First-principles data

Q: What does DFT-r2SCAN give for MoRh6Ir2 (space group #12)?
A: The spectral width of the hyperbolic regime is 0.00 eV and the mean imaginary dielectric constant ε₂ due to interband transitions at wavelengths of 800 to 2500 nm is 111.

Q: What does DFT-r2SCAN give for Zr2Ti5NbCo2 (space group #127)?
A: The spectral width of the hyperbolic regime is 0.00 eV and the mean imaginary dielectric constant ε₂ due to interband transitions at wavelengths of 800 to 2500 nm is 53.